At the transition-state theory on rev-vdW-DF2//r2SCAN+rVV10 level, the reaction AlH3(NMe3) → AlH3* + NMe3 (AlH3(NMe3) = trihydrido(trimethylamine)aluminium) on a-Si₃N₄ with 4.3 NH₂/nm² and 4.3 NH/nm² (1.16 nm² cell, gas at 10 Pa) (remark: this method missed its lab check on sticking probabilities; its edge-sharing tetrahedra may be unusually reactive; one patch of a glass that a learned potential made; the saddle may be that of another motion; the slab has a lower form) shows a Arrhenius activation energy of the reaction from the adsorbed state (250 °C) of 0.36 eV, a log10 of the rate constant of the reaction from the adsorbed state in s⁻¹ (250 °C) of 10.3, a log10 of the reverse rate constant in s⁻¹ (250 °C) of 10.5 and a log10 of the reaction probability per collision (250 °C) of 0.0.

At the binary-encounter-Bethe (BEB) theory on Hartree-Fock orbitals with an ωB97M-V threshold level, gaseous hmds (name: bis(trimethylsilyl)aminyl radical) (remark: not checked against measurements) shows a total electron-impact ionization cross section at 70 eV of 24.9 Å², a total electron-impact ionization cross section at 100 eV of 24.1 Å², a total electron-impact ionization cross section at 200 eV of 18.9 Å², a total electron-impact ionization cross section at 500 eV of 10.9 Å² and a total electron-impact ionization cross section at 1000 eV of 6.59 Å².

According to r2SCAN+rVV10//rev-vdW-DF2, the elementary step CHCHCCCH* → CHCHCCC* + H* at the Ni/Si-terminated (111) surface of NiSi (remark: not checked against measurements) has a reaction energy (each species adsorbed separately) of 0.42 eV.

At the RPBE level, an Ir adatom on Ir(111) (unreacted with the surface) (remark: the same calculation in r2SCAN+rVV10 missed its lab check) shows a binding energy against the free atom (positive if bound) of 4.72 eV.